DFT results

We ran DFT (r2SCAN) on intermetallic Nb5Mo3 (No. 25) and found that its resistivity ρ at 300 K is 8 micro-ohm cm.

When SrAgZnGa (R3m) is calculated with DFT (PBEsol), the resistivity ρ at 300 K is 29 micro-ohm cm.

In the lab, TiAl3 (phase not stated) shows a resistivity of 16.5 μΩ cm (fused sample). We ran DFT (r2SCAN) on cubic titanium trialuminide (remark: doubtful: two programs disagree under PBEsol) and found that its resistivity ρ at 300 K is 11 micro-ohm cm.

We ran DFT (r2SCAN) on Hf4CN3 (No. 164) and found that its resistivity ρ at 300 K is 23 micro-ohm cm.

We ran DFT (PBEsol) on intermetallic Ba2SrNa (No. 99) (remark: doubtful) and found that its resistivity ρ at 300 K is 80 micro-ohm cm.

We ran DFT (PBEsol) on barium phosphide (Ba2P) (No. 141) (remark: doubtful) and found that its resistivity ρ at 300 K is 67 micro-ohm cm.

We ran DFT (PBEsol) on intermetallic RuAl5 (No. 140) (lattice parameters set to CoAl5 values) and found that its resistivity ρ at 300 K is 32 micro-ohm cm.

We ran DFT (r2SCAN) on intermetallic PtAu3 (No. 221) (lattice parameters set to PtPd3 values) and found that its resistivity ρ at 300 K is 2 micro-ohm cm.

When B19 VPt (No. 51) is calculated with DFT (r2SCAN), the resistivity ρ at 300 K is 27 micro-ohm cm.

We ran DFT (r2SCAN) on Hf3ZnAl2 (P4/mmm) and found that its resistivity ρ at 300 K is 33 micro-ohm cm.

We ran DFT (PBEsol) on intermetallic Ni2CuAl (No. 123) and found that its resistivity ρ at 300 K is 9 micro-ohm cm.

When calcium copper gallium germanide (CaCu2GaGe) (No. 107) is calculated with DFT (PBEsol), the resistivity ρ at 300 K is 19 micro-ohm cm.